{"compound": "amorphous InGaZnO4 of low density (5.24 g/cm³)", "system": "O atom (bonded to 1 In, 1 Ga and 1 Zn; 3.31 Å from the defect) at an O vacancy holding one H (charge +1; as H on metal; the missing O was bonded to 1 In, 1 Ga and 1 Zn; nearest metals Zn at 1.8 Å, In at 2.0 Å, Ga at 2.8 Å, Zn at 3.0 Å and Zn at 3.3 Å)", "method": "LAK on r2SCAN geometries", "remark": "such values missed their lab check; a learned potential made the glass; the structure isn't a minimum in HSE06", "quadrupole coupling C_Q of ¹⁷O [MHz]": -3.63}
{"compound": "gas-phase ion-pair formation e⁻ + WCl5(PMe3) → WCl4(PMe3)⁺ + Cl⁻ + e⁻", "method": "r2SCAN-D4//ωB97X-D3(BJ)", "remark": "not checked against measurements", "thermochemical threshold energy at 0 K [eV]": 6.45}
{"compound": "orthorhombic antipolar ZrO2 (space group No. 61, Pbca) containing tin on 3.12% of its cation sites", "system": "stress-free, one quasi-random Zr31SnO64 cell", "method": "PBEsol", "remark": "not checked against measurements", "energy relative to the polar Pca21 phase [meV per formula unit]": -10.5}
{"compound": "oxygen vacancy (V_O) close to the interface between amorphous Al2O3 and amorphous SiO2", "system": "5.2 Å into the amorphous Al2O3 from interface 1, at a site bonded to 4 Al", "method": "r2SCAN", "remark": "one site in one model; a nearby site is lower; a lower state of another sort isn't counted; includes a wider rearrangement of the stack; not converged with the cell's size; a lower structure may be missing; the same calculation in HSE06 missed its lab check", "effective correlation energy U (charge +1) [eV]": -0.64}
{"compound": "an isolated pair of neutral Sc and Zr atoms", "system": "lowest electronic state found, the interaction energy over the bare nuclei's repulsion", "method": "scalar-relativistic r2SCAN", "remark": "not checked against measurements", "screening function (0.25 Å apart)": 0.184, "screening function (0.3 Å apart)": 0.146, "screening function (0.35 Å apart)": 0.117, "screening function (0.4 Å apart)": 0.0923, "screening function (0.45 Å apart)": 0.0740, "screening function (0.5 Å apart)": 0.0606}
{"compound": "CpH adsorbed on Si-terminated ZrSi2(021) (axes c < a < b)", "method": "rev-vdW-DF2", "remark": "this method missed its lab check on binding energies", "harmonic free energy of adsorption at 10 Pa (200 °C) [eV]": -0.11, "harmonic free energy of adsorption at 10 Pa (300 °C) [eV]": 0.17, "harmonic free energy of adsorption at 10 Pa (400 °C) [eV]": 0.45}
{"compound": "the aqueous cleavage of the Si-Si bond of Si(OH)-Si under the dimer of a nine-atom cage cut from Si(100) and capped with H (a cluster model of silicon) by HF", "system": "3 further explicit waters, etchant at 1 mol/L, associative path", "method": "ωB97M-V/C-PCM//B3LYP-D4", "remark": "this method missed its lab check; the change with temperature is unreliable", "log10 of the Eyring rate per bond in s⁻¹ (80 °C, 1 mol/L of etchant)": -1.3}
{"compound": "amorphous SiO2 surface with 1.4 free OH/nm²", "system": "etch step (*O)3Si(OH) + H2O(g) → (*O)2Si(OH)2 + *OH (H2O breaking the Si-O back bond), at the Si that starts bonded to O at 1.62, O at 1.64, O at 1.64 and O at 1.66 Å, whose 1.66 Å bond breaks, 1.45 nm² cell", "method": "HSE06-D3(BJ)//r2SCAN+rVV10", "remark": "not checked against measurements; one patch of a glass that a learned potential made; one site of one small amorphous model; other bonds change too; the surface is metastable, as it has a lower form", "reaction energy (from the separated reactants to the product) [eV]": -1.92}